| Formula | Symmetry | System | Theory | Remark | Result |
|---|---|---|---|---|---|
| Cr3Se4 | No. 2 | neutral Se-on-Cr antisite defect (site 2 of 2), 28-atom supercell, Cr-rich conditions | DFT (PBEsol) | - | defect formation energy 3.04 eV |
| SbSe2 | - | Te substituting for Se (3-fold site) in a sheet, 1 in 48 | mBEEF | - | ionization potential 5.43 eV |
| MgCo6AsP3 | No. 187 | substitutional Mn on the Co site (4-fold site), 1/18 substitution | DFT (PBEsol) | - | substitution energy 0.42 eV |
| Zr2NbMo3N6 | No. 149 | substitutional Hf on the Zr site (site 1 of 2), 1/6 substitution | r2SCAN meta-GGA | doubtful: two programs disagree under PBEsol | substitution energy -0.17 eV |